DFT results

| crystal | space group | functional | result |
|---|---|---|---|
| RbAlAs2O7 | P-1 | DFT (r2SCAN) | average Bader charge of Rb 0.89 e; average Bader charge of Al 2.62 e; average Bader charge of As 2.86 e; average Bader charge of O -1.32 e |
| Zr2Ni6Cu | C2/m | DFT (r2SCAN) | real part of the relative permittivity at 633 nm -7.5; Im(ε) at 633 nm 23 |
| Y2AuZn | Pm | DFT (r2SCAN) | nearest-neighbour bond length d(Au–Zn) 2.88 Å; nearest-neighbour bond length d(Y–Au) 2.95 Å; nearest-neighbour bond length d(Y–Zn) 3.00 Å |
| Y2ZnC | P63/mmc | DFT (r2SCAN) | average Bader charge of Y 1.69 e; average Bader charge of Zn -1.09 e; average Bader charge of C -2.30 e |
| TiNbI6 | C2/m | r²SCAN+U+rVV10 | nearest-neighbour bond length d(Nb–I) 2.81 Å; nearest-neighbour bond length d(Ti–I) 2.81 Å |
| L12 UIr3 | - | DFT (r2SCAN) | absorptive part of the interband relative permittivity at 3 eV 22; absorptive part of the interband relative permittivity at 5 eV 14 |
| CuFeICl3 | P1 | r²SCAN+U+rVV10 | nearest-neighbour bond length d(Fe–Cl) 2.23 Å; nearest-neighbour bond length d(Cu–Cl) 2.29 Å; nearest-neighbour bond length d(Cu–I) 2.55 Å |
| Mg5Pd2Sn4 | Pbam | DFT (r2SCAN) | occupation n_4d per Pd atom 9.6; E_F-referenced center of mass of the occupied Pd 4d partial DOS -3.44 eV; occupation n_5s per Sn atom 1.7; E_F-referenced center of mass of the occupied Sn 5s partial DOS -7.32 eV; occupation n_5p per Sn atom 3.4; E_F-referenced center of mass of the occupied Sn 5p partial DOS -3.06 eV |
| Al2SeSCl2 | Cm | r²SCAN+rVV10 | hole effective mass at 23° from the normal to the bc plane 0.77 m₀; m*_h,b 1.9 m₀; hole mass 20° off [10−1] 4.4 m₀ |
| YAgOS | Pcca | DFT (r2SCAN) | DOS effective mass m_d* of the conduction band 1.5 m₀; effective density of states at the conduction band edge at 300 K 4.8e+19 cm⁻³; energy of the next conduction band above the lowest one 0.00 eV; hole effective mass m_p* 1.2 m₀; effective hole mass for density of states calculations 1.3 m₀; valence-band effective DOS at 300 K 3.8e+19 cm⁻³ |
| double perovskite Ca2CoWO6 | - | r²SCAN+U | modulus of elasticity in shear 71.8 GPa; E 187 GPa; Poisson's ratio ν 0.30; density ρ 5.97 g/cm^3; bulk modulus 155 GPa; universal elastic anisotropy (A_U) 0.14 |
| Ba2CePaS6 | P21/c | r²SCAN+rVV10 | average Bader volume per Ba atom 27.6 Å^3; average Bader volume per Ce atom 20.1 Å^3; average Bader volume per Pa atom 18.4 Å^3; average Bader volume per S atom 32.2 Å^3 |